Calculated properties

## Bi6Ti3TeO18 (P1), Sn on Bi's site, site 1a at 0 0 0
r²SCAN with HSE06 band edges results
no-phonon line energy for hole trapping by the defect in charge state -1: 1.92 eV
Franck–Condon relaxation energy on hole trapping by the -1 charge state: 0.95 eV
mean phonon energy ħω for hole capture at q = -1: 43 meV
lower limit of the Huang-Rhys parameter for hole capture at q = -1: 22.4
classical hole capture barrier from the configuration coordinate diagram (initial charge -1): 0.24 eV
PL peak position for radiative hole capture by the -1 charge state: 0.97 eV

## tetragonal Ta₄MoC₄ (I4/m), (1 1 0) surface, a half-occupied layer of Mo termination above TaC
r²SCAN results
shift of the outer Mo atoms toward the vacuum, relative to the slab midplane: -0.28 Å

## BN (F-43m), vacancy of N next to interstitial H
HSE06 results
remark: the atom fills the vacancy; v_N–H_i can rearrange into a lower defect; shallow levels aren't counted
highest stable charge state: 2 e

## B2 HfRu (Pm-3m), (111) surface, ending in half a plane of Ru over Hf
r²SCAN results
surface formation energy: 2.9 J/m²

## monoclinic La₃C₃Cl₂ (P2₁/c), (1 0 0) surface, Cl termination above Cl and La
r²SCAN results
surface formation energy: 0.3 J/m²

## IrSbAs (P21/c), As vacancy
r²SCAN with HSE06 band edges results
remark: further charges may be stable
(1-/0) level relative to the valence band maximum: 0.14 eV
(1-/0) level's depth below the conduction band minimum: 1.14 eV

## diamond cubic Si (Fd-3m), Se on Si's site next to interstitial F
HSE06 results
spin magnetic moment in the +1 charge state: 0 μ_B
spin magnetic moment in the 0 charge state: 1 μ_B

## orthorhombic BaSi2 (Pnma), Ge on Si's site, site 4c at 0.41 0.25 0.59, in the growth that favours it most
r²SCAN with HSE06 band edges results
formation energy at the VBM for charge state +2: 0.35 eV
formation energy at the VBM for charge state +1: 0.09 eV
formation energy at the VBM for charge state 0: 0.06 eV
formation energy at the VBM for charge state -1: 1.53 eV

## cubic Mg₁₃Al₁₄ (Im3̄m), (1 0 0) surface, Al termination above 4 Al
r²SCAN results
shift of the outer Al atoms toward the vacuum, relative to the slab midplane: -0.25 Å

## orthorhombic CdSbS₂Cl (Pnma), Li-on-Cd substitution
r²SCAN with HSE06 band edges results
(1-/0) level relative to the valence band maximum: 0.05 eV
(1-/0) level's depth below the conduction band minimum: 2.36 eV

## rhombohedral Hf₂Te₃ (R3̄)
r²SCAN+rVV10 results
Hf–Te nearest-neighbor distance: 2.87 Å

## triclinic Ga(SO₄)F (P1̄), (0 0 1) surface, a half-occupied layer of Ga termination above O
r²SCAN results
energy of occupied surface states above the valence band maximum: 0.64 eV
direction-averaged surface stress (tensile positive): -0.6 N/m

## baddeleyite-type hafnium oxide, Sc-on-Hf substitution complexed with a Si-on-Hf substitution
HSE06 results
(1-/0) level relative to the valence band maximum: 1.06 eV
(1-/0) level's depth below the conduction band minimum: 4.63 eV
(2-/1-) level relative to the valence band maximum: 4.82 eV
(2-/1-) level's depth below the conduction band minimum: 0.87 eV

## monoclinic FeTaTe₃ (P2₁/m), (1 0 0) surface, Te termination above Te and Te
r²SCAN+rVV10 results
cleavage energy per unit area: 21.7 meV/Å^2
direction-averaged surface stress (tensile positive): 0.1 N/m

## monoclinic SnSiSe₃ (P2₁/c), antisite Sn on the Se sublattice, 4e Wyckoff site, (x, y, z) = (0.51, 0.72, 0.81)
DD-RSH-CAM results
remark: further charges may be stable
(0/1+) level relative to the valence band maximum: 0.48 eV
(0/1+) level's depth below the conduction band minimum: 1.90 eV
(1-/0) level relative to the valence band maximum: 1.41 eV
(1-/0) level's depth below the conduction band minimum: 0.97 eV
(2-/1-) level relative to the valence band maximum: 1.44 eV
(2-/1-) level's depth below the conduction band minimum: 0.94 eV

## SrNi2Ge2 (I4/mmm), (101) surface, ending in half a plane of Sr over Ni
r²SCAN results
direction-averaged surface stress (tensile positive): 1.0 N/m

## Sr2RhPdGa4 (Amm2), (100) surface, ending in half a plane of Ga over Ga and SrRh
r²SCAN results
work function: 4.2 eV

## tetragonal Al₂SbP (I4̄2d), (1 0 1) surface, a half-occupied layer of Sb termination above Al, from the bulk band edges
HSE06 results
electron affinity (EA): 3.6 eV

## wolframite-type indium vanadate (P2/c), N-on-O substitution, 4g position, fractional coordinates 0.25, 0.12, 0.61, growth environment where the defect forms most readily
r²SCAN with HSE06 band edges results
formation energy at the VBM for charge state +3: -0.30 eV
formation energy at the VBM for charge state +2: 0.32 eV
formation energy at the VBM for charge state +1: 1.96 eV
formation energy at the VBM for charge state 0: 3.90 eV
formation energy at the VBM for charge state -1: 5.35 eV

## monoclinic AgVTeO₅ (P2₁/c), (0 1 1) surface, AgO termination above Te and O, from the bulk band edges
HSE06 results
ionisation energy: 6.5 eV

## BaAl(BO3)F2 (P-62c), B vacancy
r²SCAN with HSE06 band edges results
(1+/2+) level relative to the valence band maximum: 1.70 eV
(1+/2+) level's depth below the conduction band minimum: 6.60 eV
(1-/1+) level relative to the valence band maximum: 2.99 eV
(1-/1+) level's depth below the conduction band minimum: 5.31 eV
(2-/1-) level relative to the valence band maximum: 4.12 eV
(2-/1-) level's depth below the conduction band minimum: 4.18 eV

## HfZr5 (P6/mmm), neutral Zr vacancy, site 4h at 1/3 2/3 0.25, Zr-rich
r²SCAN results
formation energy before relaxation: 2.44 eV
total magnetic moment change ΔM: 0.0 μ_B

## monoclinic AgNb₂PS₁₀ (C2/c), (1 0 0) surface, S termination above 2 S
r²SCAN+rVV10 results
cleavage energy per unit area: 19.5 meV/Å^2
direction-averaged surface stress (tensile positive): 0.0 N/m

## monoclinic Cu₂HgGeSe₂S₂ (C2), Sb-on-Ge substitution, defect formation energy minimized over growth conditions
r²SCAN with HSE06 band edges results
formation energy with the Fermi level at midgap: 0.97 eV